Calculated properties

DFT-r2SCAN predicts that Sn incorporated on the Si sublattice (Sn_Si) (site 2 of 2) in YSi3 [I4/mmm, #139] (1-in-24 replacement) has a ΔE_sub of 0.64 eV.

N12-SX predicts that the CaYIr(110) surface [F-43m, #216] (film 21.4 angstroms in thickness) (remark: doubtful: it includes the strain energy of another functional's geometry) has a surface energy per unit area of 0.90 J/m².

LDA+U predicts that the (001) surface of alpha-AgVO3 [C2/c] (5.3 Å film) has a calculated minimum direct band gap of 1.964 eV.

BEEF-vdW predicts that a neutral vacant Mn site (Va_Mn) in TiMn2Sb [Fm-3m, #225] (32-atom supercell) (remark: doubtful) has a density of states N(E) averaged over approximately E_F ± 0.4 eV of 0.798 states/eV per atom, an electron spin polarization in an energy window around E_F of -33.82 %, a M_tot per cell of 34.01 μB and a largest local magnetic moment (spin contribution) of 3.052 μB.

HSEsol predicts that the MnFePtNi3(110) surface [P4mm, #99] (film 3.7 angstroms in thickness) (remark: doubtful: it includes the strain energy of another functional's geometry) has a surface energy per unit area of 1.95 J/m².

DFT-PBEsol gives the ZrPd2O6(11-20) surface [P-31m, #162] (film 5.1 angstroms in thickness) an ionisation energy of 6.79 eV.

OFR2 predicts that Ir6CoGa5 [Immm] has a density of states N(E) averaged over approximately E_F ± 0.4 eV of 0.296 states/eV per atom, an electron spin polarization in an energy window around E_F of -11.79 % and a largest local magnetic moment (spin contribution) of 1.847 μB.

MACE-MPA-0 (machine-learned potential) predicts that a neutral P-on-Zn antisite in BaZn3P3 [Pm-3n] (28-atom cell, from the pure elements) has a defect formation energy of 0.14 eV.

DFT-r2SCAN predicts that the CuAsO4(110) surface [I41md, #109] (film 9.0 angstroms in thickness) has an electron affinity χ of 7.61 eV.

DFT-HSE06 gives the YAgS2(100) surface [P2/m, #10] (film 13.0 angstroms in thickness) a surface energy per unit area of 0.32 J/m².

r²SCAN+D3(BJ)-ATM gives a neutral vacant N site (Va_N) (site 1 of 5) in In4AlN5 [Cm, #8] (relative to the pure elements, supercell of 30 atoms) a defect formation energy of 2.52 eV.

PET-OMAD-S (machine-learned potential) gives Ga substituting for Cd (site 1 of 3) in Cd3HgZn2S6 [P3m1] (1 in 12) a ΔE_sub of 0.02 eV.